Q: What does rev-vdW-DF2 give for the (111) surface of L12 Mn3Sb (space group Pm-3m) (4.3 Å film)?
A: The magnetic moment is 2.39 μ_B/atom.